Computed values

(001)-oriented polar orthorhombic Hf$_{0.5}$Zr$_{0.5}$O$_2$ (space group Pca2_1) between short-circuited oxygen-terminated RuO$_2$(100) electrodes (8 cation planes thick, ordered alloy, rutile RuO2 strained to fit the film, abrupt single-domain model, polarization counted from cubic fluorite, with 1/2 H added for each outermost cation at its top interface, polarized toward the top interface, at the interface that the polarization points away from) was studied in r2SCAN+rVV10 (remark: not checked against measurements; an electrode reconstructed; the film reconstructed here), where its d(outermost film cations–first electrode plane) equals 1.70 Å, its buckling of the first electrode layer equals 0.40 Å, its σ$_{Bader}$ (electrode half next to the interface) equals -0.80 e/nm², its mean QTAIM charge of the outermost O atoms in the film equals -1.05 e and its greatest out-of-plane protrusion of the film's O atoms past its interfacial cation layer equals 1.52 Å. a shorted FeCAP made of (111)-oriented Pca21 HfO$_2$ and Ru(0001) electrodes (6 cation planes thick, hcp Ru strained to fit the film, abrupt single-domain model, polarization counted from cubic fluorite, with 1 O added for each outermost cation at its top interface, polarized away from the top interface, at the interface that the polarization points away from) was studied in r2SCAN+rVV10 (remark: not checked against measurements; the film reconstructed here), where its d(outermost film cations–first electrode plane) equals 3.57 Å, its buckling of the first electrode layer equals 0.16 Å, its σ$_{Bader}$ (electrode half next to the interface) equals 7.88 e/nm², its mean QTAIM charge of the outermost O atoms in the film equals -1.06 e and its greatest out-of-plane protrusion of the film's O atoms past its interfacial cation layer equals 2.38 Å. Within r2SCAN+rVV10, a shorted capacitor of polar (Pca21) Hf0.5Zr0.5O2 (111) between Ir(111) electrodes (10 cation planes thick, ordered alloy, fcc Ir strained to fit the film, abrupt single-domain model, polarization counted from cubic fluorite, at the interface that the polarization points toward) (remark: not checked against measurements) is found to have a d(outermost film cations–first electrode plane) of 2.77 Å, a buckling of the first electrode layer of 0.18 Å, a σ$_{Bader}$ (electrode half next to the interface) of -1.34 e/nm², a mean QTAIM charge of the outermost O atoms in the film of -1.24 e and a greatest out-of-plane protrusion of the film's O atoms past its interfacial cation layer of 0.78 Å.